Calculated properties

PET-OMAD-S (machine-learned potential) run on In2GaBSbP3 (Pmm2, #25) finished: G_Hill = 31.59 GPa, isotropic Young's modulus in the Voigt–Reuss–Hill (VRH) scheme = 82.77 GPa, ω_max(Γ) of the simulation cell = 609.0 1/cm, enthalpy of mixing ΔH_mix from the Pmm2 end members In2GaBSb4 and In2GaBP4 = -1.644 meV/atom, polycrystalline Poisson's ratio ν (Hill average) = 0.310, empirically estimated Vickers hardness = 4.771 GPa
HSE06 run on MgZnSSe (Pmm2, #25), -1% (001) biaxial strain finished: calculated Eg^dir = 3.157 eV, total energy per atom referenced to zero strain = 1.067 meV/atom, mean in-plane stress σ∥ (positive = tensile) = -0.710 GPa